non-crystalline InGaZnO4 formed by cooling at 270 kelvin per picosecond, Ga atom (bonded to 5 O; 2.45 Å from the defect) at interstitial H (charge -1; as a hydroxyl; nearest metals Zn at 2.4 Å, Ga at 2.4 Å, Ga at 2.5 Å, In at 2.7 Å and Zn at 2.7 Å); r2SCAN (remark: such values missed their lab check; a learned potential made the glass; the structure isn't a minimum in HSE06; it may ionize in a larger cell; metals trap two of the electrons, and in HSE06 such forms are almost never as stable as charge +1); ⁷¹Ga quadrupolar coupling constant C_Q 2.9 MHz; asymmetry parameter of the nuclear quadrupole interaction 0.47